- monoclinic Cu2SnS2 in Pm: DFT (r2SCAN) polar well depth upper bound 48.0 meV/atom, non-polar reference's energy above the crystal 48.0 meV/atom
- Ge4TeSe3 in Pmn21: r2SCAN+rVV10 polar well depth upper bound 14.5 meV/atom, non-polar reference's energy above the crystal 14.5 meV/atom
- orthorhombic BaCaZnSb2 in Cmc2_1: r2SCAN+rVV10 polar well depth upper bound 35.5 meV/atom, non-polar reference's energy above the crystal 35.5 meV/atom
- SrSn3S4 in Pm: r2SCAN+rVV10 polar well depth upper bound 46.6 meV/atom, non-polar reference's energy above the crystal 46.6 meV/atom